First-principles data

hybrid DFT (HSE06) gives Ca2Ta2O7 (Fd-3m) (-1% equibiaxial strain in (001)) a calculated energy band gap of 3.76 eV.
Experiment gives unstrained SrCu2O2 (I41/amd) a = 5.48 Å (single crystal, X-ray diffraction) and a density of 5.51 g/cm³ (single crystal, direct density measurement). hybrid DFT (HSE06) gives SrCu2O2 (I4_1/amd) (+1.5% equibiaxial strain in (110)) a cell length a of 5.491 Å, a lattice parameter c of 9.982 Å, a D_calc of 5.449 g/cm^3, an average nearest-neighbor distance ⟨dNN⟩ of 1.982 Å, a minimum distance from Sr to its nearest neighbors of 2.498 Å and a first-shell Sr bond distance (max.) of 2.745 Å.
SevenNet-0 (machine-learned potential) gives Hf3SiO (Cmcm) (sheared by +6.75% between the [100] and [010] axes) an energy relative to the unstrained structure of 20.00 meV per atom and a shearing stress (τ) of 6.088 GPa.
DFT (r2SCAN) gives Cu2ZnO4 (I4_1/a) (-1.2% equibiaxial strain in (001)) a cell length a of 5.284 Å, a lattice parameter c of 9.582 Å, a D_calc of 6.368 g/cm^3, an average nearest-neighbor distance ⟨dNN⟩ of 1.863 Å, a minimum distance from Cu to its nearest neighbors of 1.823 Å and a first-shell Cu bond distance (max.) of 1.841 Å.
DFT-PBEsol gives Li6PO5Br (F-43m) (+1% equibiaxial strain in (001)) a V/N of 11.0 Å³ per atom.
BLYP predicts that LuBiH2O2S2 (Pm) (remark: doubtful: it includes the strain energy of another functional's geometry) has a formation enthalpy of -1.40 eV/atom.
DFT (r2SCAN) gives Ca7In3O2 (Cmmm) a formation enthalpy of -1.42 eV/atom.
hybrid DFT (HSE06) predicts that ThSeF2 (Pmmn) has a calculated minimum direct energy gap of 3.451 eV and a reciprocal of the direction-averaged inverse hole effective mass of 0.494 m₀.
SevenNet-0 (machine-learned potential) gives CaUSi4 (Cm) (remark: not the ground state) a polycrystalline shear wave velocity of 2.088 km s⁻¹ and a Debye temperature derived from elastic moduli of 261.3 K.
PBEsol+U gives CmO2 (Fm-3m) (remark: doubtful) a density of states within about 0.2 eV of the Fermi energy of 0.577 states/eV per atom, an average vF of 2.209 10⁵ m/s and a spin polarization near the Fermi level of 100 %.
optB86b-vdW gives W2TiMoTe8 (P3m1) a density of states within about 0.4 eV of the Fermi energy of 0.308 states/eV per atom.
PET-OMat-S (machine-learned potential) predicts that Ni2Cu2Al3 (I4mm) has a polycrystalline shear modulus in the Voigt-Reuss-Hill approximation of 51.48 GPa, an aggregate Young's modulus Y (VRH) of 137.8 GPa, an elastic tensor component C11 of 161.9 GPa, an elastic tensor component C12 of 134.9 GPa, an elastic tensor component C13 of 128.5 GPa and an elastic tensor component C33 of 172.4 GPa.